When an O vacancy with 2 H atoms added near the interface between SiO2 and the polar faces of Al0.25Ga0.75N (1.0 Å deep in a-SiO2 beyond interface no. 1 (metal-polar Al0.25Ga0.75N(0001))) is calculated with HSE06 (remark: one site in one model; not checked against measurements), the binding energy (positive if bound) relative to 2 separate atoms of interstitial H 3.8 Å into the amorphous SiO2 (Fermi level at the CBM of Al0.25Ga0.75N) is 0.88 eV.